Calculated properties

KCo2S2 (I4/mmm) by HSEsol -> near-Fermi-level density of states (DOS, window half-width ≈ 0.2 eV) 0.126 states/eV per atom, spin polarization near the Fermi level -100 %, max. atomic spin moment ms 2.311 μB
Co4 Ge1 Hf2 Si3 (Amm2) by HSE -> near-Fermi-level density of states (DOS, window half-width ≈ 0.2 eV) 0.298 states/eV per atom